Calculated properties

CH3C(CH2)CH3 on Si-terminated tetragonal WSi2(112) at an initial Si adatom coverage of 14.5 × 10¹⁴ cm⁻², in-plane cell area 1.24 nm²; rev-vdW-DF2 (remark: the surface itself rearranges; an adsorbed state may be short-lived; the search may have missed a lower arrangement of the layer); shortest interfacial C–Si bond, adsorbate C to surface Si: 1.93 Å; longest intra-adsorbate C-C bond length: 1.57 Å
Ru/Si-terminated CsCl-type RuSi(110) precovered with 14.4 Si per nm², with CN adsorbed, in-plane cell area 0.97 nm²; rev-vdW-DF2 (remark: the surface itself rearranges; an adsorbed state may be short-lived); shortest interfacial C–Si bond, adsorbate C to surface Si: 1.86 Å; intra-adsorbate C–N bond length: 1.17 Å
CH adsorbed on (100)-oriented CoSi with Co/Si termination after predeposition of 15.4 Si atoms/nm², in-plane cell area 1.17 nm²; rev-vdW-DF2; shortest interfacial C–Si bond, adsorbate C to surface Si: 1.89 Å; intra-adsorbate C–H bond length: 1.10 Å
Zr(CH3)2Cp2 adsorbed on Si-terminated ZrSi2(021) (axes c < a < b); rev-vdW-DF2; shortest interfacial C–Si bond, adsorbate C to surface Si: 1.98 Å; shortest interfacial C–Zr bond, adsorbate C to surface Zr: 2.83 Å; shortest interfacial H–Zr bond, adsorbate H to surface Zr: 2.35 Å; maximum Zr-C bond length within the adsorbate: 2.54 Å; maximum Zr-H bond length within the adsorbate: 2.35 Å; longest intra-adsorbate C-C bond length: 1.43 Å